DFT results

Calculations on ScHOSe (space group No. 11) with DFT-r2SCAN yield a calculated density of 4.066 g/cm^3, a mean nearest-neighbour (NN) spacing of 1.699 Å, a unit cell dimension a of 5.449 Å, a b of 3.756 Å, a lattice constant c of 6.150 Å and a conventional unit cell angle β of 113.8 degrees. With HSE06+D3, we obtain for CTe$_{2}$ (space group No. 64) a calculated density of 3.957 g/cm^3, a mean nearest-neighbour (NN) spacing of 1.899 Å, a unit cell dimension a of 7.369 Å, a b of 6.450 Å, a lattice constant c of 9.437 Å and a mean distance between the Te site and its first-shell neighbors of 1.899 Å. Calculations on Y$_{4}$GeBiSe$_{2}$ (space group No. 74) (Imma site ordering, fraction of unlike pairs = 46%) with DFT-r2SCAN yield a calculated density of 6.241 g/cm^3, a mean nearest-neighbour (NN) spacing of 2.936 Å, a unit cell dimension a of 8.409 Å, a b of 8.441 Å and a lattice constant c of 11.92 Å. With DFT-r2SCAN, we obtain for YNiIn (space group No. 12) a calculated density of 7.014 g/cm^3, a mean nearest-neighbour (NN) spacing of 2.630 Å, a unit cell dimension a of 11.71 Å, a b of 4.297 Å, a lattice constant c of 5.024 Å and a conventional unit cell angle β of 100.6 degrees.